Calculated properties

| Crystal | Symmetry | System | Functional | Remark | Result |
|---|---|---|---|---|---|
| Ti(CH3)2Cp2 adsorbed on Al-terminated Al3Ti(110) | - | - | rev-vdW-DF2 | this method missed its lab check on binding energies; some starts fell apart, so it may be short-lived | harmonic free energy of adsorption at 10 Pa (200 °C) 0.69 eV; harmonic free energy of adsorption at 10 Pa (300 °C) 0.96 eV; harmonic free energy of adsorption at 10 Pa (400 °C) 1.22 eV |
| amorphous InGaZnO4 of low density (5.24 g/cm³) | - | Zn atom (bonded to 4 O; 3.43 Å from the defect) at interstitial H (charge -1; as H on metal; nearest metals Ga at 1.5 Å, Zn at 2.7 Å, Ga at 2.8 Å, Ga at 3.0 Å and In at 3.0 Å) | LAK on r²SCAN geometries | such values missed their lab check; a learned potential made the glass; usually not the lowest form at this charge | quadrupole coupling C_Q of ⁶⁷Zn -25.0 MHz |
| α-cristobalite SiO2(101) with 4.9 single silanols per nm² | - | band of the antisymmetric N-C stretch of CH3 bonded to N (mixed with the rock of CH3 bonded to C; rock of CH3 bonded to N; one mode per cell) at the reacting site after the step O-H* + Mo(NtBu)2(NMe2)2 → O-Mo(NtBu)2(NMe2)* + HNMe2, 1.6 nm² cell | r²SCAN+rVV10 | not checked against measurements; the product may have lower forms | infrared intensity (per cell, field normal to the surface) 0.3 km/mol |
| adlayer of tmm on Ru(10-15) | - | 1.35 nm² cell, tmm: trimethylenemethane | rev-vdW-DF2 | lies above a mixture of thinner and denser layers in rev-vdW-DF2 | work function (2.2 per nm²) 4.23 eV; mean Bader charge per adsorbate (2.2 per nm²) -0.48 e |
| tetragonal (P42/nmc) ZrO2 with N on 1.56% of the anion sites and F on 1.56% of the anion sites | - | σ = 0, Zr32O62NF supercell | LDA | the same calculation in r2SCAN+rVV10 missed its lab check | mean static permittivity (at fixed strain) 40.5; lowest principal static permittivity (at fixed strain) 20.6; middle principal static permittivity (at fixed strain) 49.1; highest principal static permittivity (at fixed strain) 51.9 |
| isolated Pd atom on a single WSe2 layer | - | without surface reaction | HSE06+D3(BJ)//r²SCAN+rVV10 | the same calculation in r2SCAN+rVV10 missed its lab check | binding energy against the free atom (positive if bound) 2.04 eV |
| rutile cell of 8 TiO2 formula units in which 1 Gd and 1 Ta occupy Ti sites | - | most stable configuration found, cell and ions fully relaxed, Cm symmetry, ideal rutile axes (a ≤ b) | PBEsol | the same calculation in r2SCAN+rVV10 missed its lab check; the cell is polar, so this may be a frozen ferroelectric's response; its symmetry isn't settled; undoped rutile TiO2 comes out much too soft | soft-mode frequency along a -11 cm-1; soft-mode frequency along b -11 cm-1; soft-mode frequency along c 81 cm-1; soft-mode share of the ionic permittivity along a 0.19; soft-mode share of the ionic permittivity along b 0.19; soft-mode share of the ionic permittivity along c 0.30 |
| monoclinic (P21/c) ZrO2 with Zn on 9.38% of the cation sites and compensating vacancies on 4.69% of the O sites | - | stress-free, one quasi-random Zr29Zn3O61 cell | r²SCAN+rVV10 | not checked against measurements | energy relative to the polar Pca21 phase -31.7 meV per formula unit |
| Mo(110) (clean surface) | - | bis(ethylcyclopentadienyl)ruthenium adsorbed on a full inhibitor layer of pyridine (bound by pyridine → C5H4N* + ½ H2; 4.6 per nm²), less one molecule per cell,, 1.54 nm² of surface per supercell | r²SCAN+rVV10 | - | shortest distance from the molecule's Ru to an inhibitor's H 3.08 Å; height of the precursor's Ru above the undisturbed layer's top heavy atom 3.2 Å; net Bader charge of the adsorbed molecule 0.00 e |
| the reaction N(CH3)2* → CH3NCH2* + H* on Al-terminated θ-CuAl2(001) | - | - | rev-vdW-DF2 | this method missed its lab check; the barrier may be too low, as DFT didn't follow the whole path | activation barrier from the adsorbed reactant 0.96 eV |
| hydroxyl-covered hexagonal La2O3(0001) bearing 10.0 OH groups per square nanometer | - | O atom (in CH3O3S; bonded to S, and to 2 La of the surface; accepting an H bond from O) of the adsorbed product of the step OH* + MeSO3H → O3SMe* + H2O, adsorbate coverage of 0.83 per nm² | r²SCAN ΔSCF on r²SCAN+rVV10 geometries | its lab check passed, but had no case like this; one of several forms of this termination; the surface is metastable, as it has a lower form; the product may have lower forms; a little less sure, as it converged slowly | core-level O 1s binding energy (from the vacuum level of the adsorbate-free surface, calibrated to one measured line) 536.13 eV |
| wurtzite AlN | - | substitutional Si impurity at the Al site (Si_Al), N↑ − N↓ equivalent to 1 μB at q = 0 and 0 μB at q = -1 | HSE06 | one charge is never the lowest (negative U); such values missed their lab check | relaxation energy (charge 0, from the geometry of charge -1) 1.87 eV; Huang Rhys factor (charge 0, from the geometry of charge -1) 33; effective phonon energy (charge 0, along the 0/-1 configuration coordinate) 54 meV; effective phonon energy (charge -1, along the 0/-1 configuration coordinate) 48 meV; emission width at 0 K (hole capture at charge -1) 0.69 eV |
| amorphous Ga2O3 | - | O atom (bonded to 3 Ga at 1.88 to 1.96 Å), non-defective cell, melt-quench realization 4 | r2SCAN | such values missed their lab check; a learned potential made the glass | quadrupole coupling C_Q of ¹⁷O 5.78 MHz; field-gradient asymmetry η 0.88 |
| monoclinic HfO2 | #14 | substitutional Ru impurity at the Hf site (Ru_Hf) | r²SCAN with HSE06 band edges | less sure for a partly filled d or f shell; the host's gap may be too narrow | transition level above valence band (-1/-2) 3.99 eV; transition level below conduction band (-1/-2) 1.69 eV; transition level above valence band (-2/-4) 5.02 eV; transition level below conduction band (-2/-4) 0.66 eV |
| process H2O + SiF(OH)2(CH2SiH3) → SiH3(CH3) + SiF(OH)3 in the aqueous phase | - | non-ionized species at 1 mol·L⁻¹ in pure water, solvent not modeled explicitly | PBE0-D3(BJ)/SMD//B3LYP-D4 | checked against only a few measurements | Gibbs energy of reaction at 25 °C -85.3 kJ/mol |
| gas-phase reaction AlF3(C2H4) → AlF3 + C2H4 | - | - | r²SCAN-D4//PBE0-D3(BJ) | this method missed its lab check | bond dissociation enthalpy at 298 K 73.6 kJ/mol |
| the gas-phase dissociation CI4 → CI3 + I | - | - | ωB97M-V//ωB97X-D3(BJ) | not checked against measurements | bond dissociation energy at 0 K 1.54 eV |
| unimolecular decomposition Ge2H6⁻ → H + GeH2(GeH3)⁻ in vacuum | - | - | ωB97M-V//ωB97X-D3(BJ) | not checked against measurements; the ion is at best metastable | dissociation energy at 0 K 1.11 eV |
| protolytic cleavage of a ligand from IrF6 by (CH3)3CNH2 yielding Ir((CH3)3CNH)F5 and HF in the gas phase | - | - | PW6B95-D3(BJ)//ωB97X-D3(BJ) | the same calculation in ωB97M-V missed its lab check on activation energies; strong spin-orbit coupling is left out | activation enthalpy at 298 K (from separated reactants, doublet path) 34.8 kJ/mol |
| β-Ga2O3:Sn (C2/m, [Sn] = 6.3×10²⁰ cm⁻³, on 1.67% of Ga sites) | - | neutral dopant in a periodic supercell, site coordinated by 6 O, undoped r2SCAN lattice parameters, C_s site symmetry, without SOC | r2SCAN | not checked against measurements | calculated band gap of the undoped host 2.964 eV |
| the reaction N2H4* → 2 NH2* on Ir(111) precovered with 7.8 NH per nm² | - | 1.03 nm² cell | rev-vdW-DF2 | this method missed its lab check on clean surfaces' barriers; the layer rearranges into a higher form than its reference, and a lower one may exist; the barrier may be too high, as the path starts above the reactants' lowest state | activation barrier from the adsorbed reactant 0.55 eV |
| aqueous equilibrium [MoOF2(OH)2]⁻ + HF ⇌ [MoOF3(OH)(H2O)]⁻ | - | - | LC-ωPBE-D3(BJ)/SMD//B3LYP-D4 with no outer waters | not checked against measurements, and ωB97M-V/SMD's mean absolute error on binding constants is 8.1 log units | log10 of the equilibrium constant at 25 °C 5.9 |
| gaseous Hf(GeH3)(NMe2)3 | - | - | PBE0-D3(BJ) | - | Hf-Ge distance (centre to ligand) 2.760 Å; Hf-N distance (centre to ligand) 2.009 Å; intrinsic atomic orbital charge on the central Hf 1.23 e; Bader charge on the central Hf 2.26 e |
| CH3CH2CH3 on Si-terminated NbSi2(10-12) | - | - | RPBE//rev-vdW-DF2 | the same calculation in rev-vdW-DF2 missed its lab check | adsorption energy (negative if bound) 0.16 eV; formation energy (against CH4(g) and H2(g)) 1.76 eV |